{"compound": "SrBaSeSO₈", "space_group": "P3m1", "method": "HSE06+BSE", "binding energy of the lowest Q = 0 exciton [eV]": 2.276, "real part of the complex refractive index at 589 nm with excitonic effects": 1.663}
{"compound": "α-cristobalite SiO2", "space_group": "P41212", "system": "+1% biaxial strain in the (100) plane", "method": "HSE06+BSE", "binding energy of the lowest Q = 0 exciton [eV]": 1.346, "real part of the complex refractive index at 589 nm with excitonic effects": 1.536, "experimental value": "unstrained SiO2 (cristobalite, P41212): refractive index 1.49 (at 589 nm, single listed index); unstrained SiO2 (α-quartz, P3121): exciton binding energy 0.6 eV (single crystal, approximate, absorption edge minus first exciton peak)"}